| compound | symmetry | theory | remark | highest zone-center phonon frequency [cm-1] |
|---|---|---|---|---|
| BaZrF6 | Cmme | hybrid DFT (HSE06) | without LO-TO splitting | 558 |